{"compound": "clean (110) facet of W", "system": "trichloro(cyclopentadienyl)hafnium adsorbed on a full inhibitor layer of (dimethylamino)trimethylsilane (bound by SiMe3(NMe2) → SiC5H14N* + ½ H2; 2.0 per nm²), less one molecule per cell,, in-plane cell area 1.48 nm²", "method": "r²SCAN+rVV10", "shortest distance from the molecule's Cl to the surface's W [Å]": 2.55, "shortest distance from the molecule's Hf to the surface's W [Å]": 2.87, "height of the precursor's Hf above the undisturbed layer's top heavy atom [Å]": -2.4, "net Bader charge of the adsorbed molecule [e]": -0.85}